| Formula | Space group | Case | Method | Energy relative to the unstrained structure [meV atom⁻¹] | Mean in-plane stress σ_∥ (positive = tensile) [GPa] |
|---|---|---|---|---|---|
| Ag1 Al4 Ni3 | Cmmm | under biaxial strain of +0.75% in the (001) plane | CHGNet 0.3.0 (machine-learned potential) | 0.518 | 0.733 |